{"compound": "monoclinic HfO2", "space_group": "P21/c", "system": "C on O's site next to interstitial F, charge 0, spin 1/2, on the O site with 3 Hf at a mean 2.08 Å, about C1 symmetry, nucleus: O with 1 C at 1.44 Å and 3 Hf at 2.11 to 2.21 Å, 1.44 Å from the atom with the most spin", "method": "HSE06", "remark": "a lower, rearranged state exists", "principal component of A(¹⁷O) with the smallest absolute value [MHz]": 1.92, "¹⁷O principal hyperfine coupling constant (middle by magnitude) [MHz]": 3.22, "largest-magnitude principal value of the ¹⁷O hyperfine tensor [MHz]": -51.3, "core-polarisation term of the isotropic ¹⁷O HFCC [MHz]": 14.1}
{"compound": "alpha-quartz SiO2", "system": "C–P complex (C_O–P_Si), charge 0, spin 1/2, about C1 symmetry, nucleus: O with 2 Si at 1.60 to 1.62 Å, 2.77 Å from the atom with the most spin", "method": "HSE06", "principal component of A(¹⁷O) with the smallest absolute value [MHz]": -1.08, "¹⁷O principal hyperfine coupling constant (middle by magnitude) [MHz]": -1.46, "largest-magnitude principal value of the ¹⁷O hyperfine tensor [MHz]": -4.11, "core-polarisation term of the isotropic ¹⁷O HFCC [MHz]": 0.40}
{"compound": "α-Al2O3", "space_group": "R-3c", "system": "Ge on Al's site next to a vacancy of Al, charge +1, spin 3/2, about C3 symmetry, nucleus: O with 3 Al at 1.87 to 1.94 Å, with the most spin, mean of 3 alike", "method": "HSE06", "remark": "a state with opposed spins is lower; the ground state is unsure", "principal component of A(¹⁷O) with the smallest absolute value [MHz]": 24.7, "¹⁷O principal hyperfine coupling constant (middle by magnitude) [MHz]": 24.9, "largest-magnitude principal value of the ¹⁷O hyperfine tensor [MHz]": -97.7, "core-polarisation term of the isotropic ¹⁷O HFCC [MHz]": 34.2}
{"compound": "InGaZnO4", "space_group": "P2/m", "system": "Mn-on-Ga substitution, Ga and Zn ordered in rows, charge 0, spin 2, about Cs symmetry, nucleus: O with 1 Ga at 1.87 Å, 1 Mn at 1.97 Å and 1 Zn at 1.98 Å, 1.97 Å from the atom with the most spin, mean of 2 alike", "method": "HSE06", "principal component of A(¹⁷O) with the smallest absolute value [MHz]": -6.26, "¹⁷O principal hyperfine coupling constant (middle by magnitude) [MHz]": -7.16, "largest-magnitude principal value of the ¹⁷O hyperfine tensor [MHz]": -8.13, "core-polarisation term of the isotropic ¹⁷O HFCC [MHz]": 1.27}
{"compound": "beta-Ga2O3", "space_group": "C2/m", "system": "C on O's site next to a vacancy of O, charge +1, spin 1/2, on the O site with 3 Ga at a mean 1.91 Å and the O site with 4 Ga at a mean 2.01 Å, about Cs symmetry, nucleus: O with 3 Ga at 1.82 to 1.96 Å, 2.82 Å from the atom with the most spin, mean of 2 alike", "method": "HSE06", "remark": "this charge is never the stable one", "principal component of A(¹⁷O) with the smallest absolute value [MHz]": -22.3, "¹⁷O principal hyperfine coupling constant (middle by magnitude) [MHz]": -22.6, "largest-magnitude principal value of the ¹⁷O hyperfine tensor [MHz]": -34.0, "core-polarisation term of the isotropic ¹⁷O HFCC [MHz]": 2.36}
{"compound": "ZnO", "system": "Cu-on-Zn substitution, charge +1, spin 1, about C1 symmetry, nucleus: O with 1 Cu at 1.89 Å and 3 Zn at 2.03 to 2.04 Å, 1.89 Å from the atom with the most spin, mean of 2 alike", "method": "HSE06", "principal component of A(¹⁷O) with the smallest absolute value [MHz]": -1.36, "¹⁷O principal hyperfine coupling constant (middle by magnitude) [MHz]": -6.91, "largest-magnitude principal value of the ¹⁷O hyperfine tensor [MHz]": -64.2, "core-polarisation term of the isotropic ¹⁷O HFCC [MHz]": 19.1}
{"compound": "cubic Y2O3", "space_group": "Ia-3", "system": "interstitial H, charge 0, spin 1/2, about C3 symmetry, nucleus: O with 4 Y at 2.26 to 2.32 Å and 1 H at 2.44 Å, 2.44 Å from the atom with the most spin, mean of 3 alike", "method": "HSE06", "remark": "this charge is never the stable one", "principal component of A(¹⁷O) with the smallest absolute value [MHz]": -6.90, "¹⁷O principal hyperfine coupling constant (middle by magnitude) [MHz]": -7.02, "largest-magnitude principal value of the ¹⁷O hyperfine tensor [MHz]": -43.4, "core-polarisation term of the isotropic ¹⁷O HFCC [MHz]": 10.2}
{"compound": "ordered Hf0.5Zr0.5O2", "space_group": "Pc", "system": "C-on-O substitution, polar orthorhombic phase, Hf and Zr in alternate (001) planes, charge +1, spin 1/2, on the O site with 2 Hf and 2 Zr at a mean 2.19 Å, about C1 symmetry, nucleus: O with 2 Zr at 2.04 to 2.27 Å and 1 Hf at 2.08 Å, 2.57 Å from the atom with the most spin", "method": "HSE06", "remark": "this charge is never the stable one", "principal component of A(¹⁷O) with the smallest absolute value [MHz]": -13.1, "¹⁷O principal hyperfine coupling constant (middle by magnitude) [MHz]": -13.4, "largest-magnitude principal value of the ¹⁷O hyperfine tensor [MHz]": -31.7, "core-polarisation term of the isotropic ¹⁷O HFCC [MHz]": 4.59}
{"compound": "monoclinic ZrO2", "system": "Sn-on-Zr substitution, charge +1, spin 1/2, about C1 symmetry, nucleus: O with 1 Sn at 2.03 Å and 2 Zr at 2.06 to 2.17 Å, 2.75 Å from the atom with the most spin", "method": "HSE06", "principal component of A(¹⁷O) with the smallest absolute value [MHz]": 1.12, "¹⁷O principal hyperfine coupling constant (middle by magnitude) [MHz]": 1.59, "largest-magnitude principal value of the ¹⁷O hyperfine tensor [MHz]": -9.62, "core-polarisation term of the isotropic ¹⁷O HFCC [MHz]": 2.65}
{"compound": "anatase (TiO2)", "system": "Cu-on-Ti substitution, charge 0, spin 3/2, about C2v symmetry, nucleus: O with 2 Ti at 1.90 to 1.94 Å and 1 Cu at 1.99 Å, 1.99 Å from the atom with the most spin, mean of 2 alike", "method": "HSE06", "remark": "a lower, rearranged state exists", "principal component of A(¹⁷O) with the smallest absolute value [MHz]": -14.3, "¹⁷O principal hyperfine coupling constant (middle by magnitude) [MHz]": -15.5, "largest-magnitude principal value of the ¹⁷O hyperfine tensor [MHz]": -34.3, "core-polarisation term of the isotropic ¹⁷O HFCC [MHz]": 5.74}
{"compound": "rutile SnO2", "space_group": "P42/mnm", "system": "F on O's site next to a vacancy of Sn, charge -2, spin 1/2, about C1 symmetry, nucleus: O with 3 Sn at 2.07 to 2.08 Å, 2.63 Å from the atom with the most spin", "method": "HSE06", "principal component of A(¹⁷O) with the smallest absolute value [MHz]": -1.09, "¹⁷O principal hyperfine coupling constant (middle by magnitude) [MHz]": -1.76, "largest-magnitude principal value of the ¹⁷O hyperfine tensor [MHz]": -35.6, "core-polarisation term of the isotropic ¹⁷O HFCC [MHz]": 9.27}
{"compound": "alpha-quartz GeO2", "space_group": "P3121", "system": "vacancy of O next to a vacancy of O, charge -1, spin 1/2, about C2 symmetry, nucleus: O with 2 Ge at 1.72 to 1.81 Å, 4.15 Å from the atom with the most spin, mean of 2 alike", "method": "HSE06", "principal component of A(¹⁷O) with the smallest absolute value [MHz]": -27.8, "¹⁷O principal hyperfine coupling constant (middle by magnitude) [MHz]": -28.5, "largest-magnitude principal value of the ¹⁷O hyperfine tensor [MHz]": -53.5, "core-polarisation term of the isotropic ¹⁷O HFCC [MHz]": 6.44}